When rhombohedral In2Ga3P4Sb in R3m, rhombohedral (+1.6% biaxial strain in (0001), no Poisson relaxation) is calculated with PBE0, the calculated band gap is 0.9 eV.

We ran HSE06 hybrid DFT on monoclinic Sc4TiO8 in C2/m, monoclinic (ε_biax = -1.5% in the (010) plane) and found that its calculated band gap is 4.5 eV.

We ran HLE17 on orthorhombic calcium magnesium oxide (CaMgO2) in Pmmn, orthorhombic (+2.4% biaxial strain in (001), no Poisson relaxation) and found that its calculated band gap is 4.9 eV.

We ran HSE12s on Ti2CuGe in P4/mmm (on the lattice of Ti2CuSn) and found that its calculated band gap is 0.0 eV.

When hexagonal molybdenum dinitride (MoN2) in P63/mmc, hexagonal (under uniaxial strain of -2.4% in the [11-20] direction) is calculated with r2SCAN meta-GGA, the calculated band gap is 1.0 eV.

We ran HSE06 hybrid DFT on rhombohedral BaCuZn2 in R3m, rhombohedral and found that its calculated band gap is 0.0 eV.

When rhombohedral NbAgCo3Ni in R3m, rhombohedral (ε_biax = +1.5% in the (0001) plane) is calculated with vdW-DF-cx, the calculated band gap is 0.0 eV.

When tetragonal Na2Ag2Cl3Br in P4/mmm, tetragonal is calculated with DD-r2SCANH, the calculated band gap is 3.8 eV.

When orthorhombic V2MoO8 in Cmm2, orthorhombic is calculated with HSE06 hybrid DFT (remark: doubtful: it relaxed to a cell whose proportions differ from the given one's by over 8%), the calculated band gap is 2.7 eV.

We ran sX-LDA on stannite-type copper zinc silicon selenide and found that its calculated band gap is 1.8 eV. When Cu2ZnSiSe4 (wurtz-stannite, Pmn21) is measured, the band gap is 2.15 eV (indirect, E perpendicular to c, extrapolated to 0 K).

When Nb4CN in Cmmm is calculated with r2SCAN meta-GGA, the calculated band gap is 0.0 eV.

When GaAsS4 in I-4 (on the lattice of InAsS4) is calculated with TM, the calculated band gap is 2.0 eV.

We ran HSE06+D3(BJ) on BiIn2LaTe6 in Cm and found that its calculated band gap is 0.6 eV.

When Mg2STe in R3m (+1.5% shear strain between [1-100] and [0001]) is calculated with HSE06 hybrid DFT, the calculated band gap is 2.3 eV.

We ran r2SCAN meta-GGA on tetragonal Fr2AgYBr2Cl4 in I4/mmm, tetragonal and found that its calculated band gap is 4.1 eV.

When LaTeF in P4/nmm is calculated with r2SCAN0, the calculated band gap is 2.3 eV.

When Mg2AuCu in P4/mmm (on the lattice of Mg2AuAg) is calculated with r2SCAN meta-GGA, the calculated band gap is 0.0 eV.

We ran HSE12 on trigonal InAl2N3 in P-3m1, trigonal and found that its calculated band gap is 4.2 eV.

When NbRuCo2 in P4/mmm is calculated with DFT-LDA, the calculated band gap is 0.0 eV.

We ran HSE06 hybrid DFT on tetragonal MgFePt2 in P4/mmm, tetragonal (ε_biax = +1% in the (001) plane) and found that its calculated band gap is 0.0 eV.

We ran r2SCAN+SOC on tetragonal Hf2IrPtCu2Al2 in P-4m2, tetragonal and found that its calculated band gap is 0.0 eV.

When rhombohedral La2GaCoO6 in R-3, rhombohedral (with the lattice vectors of La2InGaO6) is calculated with PBEsol+SOC, the calculated band gap is 0.0 eV.

When orthorhombic MnIr in Pmma, orthorhombic is calculated with DFT (PBEsol) (remark: not the ground state; doubtful), the calculated band gap is 0.0 eV.

When monoclinic In2PbI4 in C2/m, monoclinic is calculated with HSE06 hybrid DFT, the calculated band gap is 2.2 eV.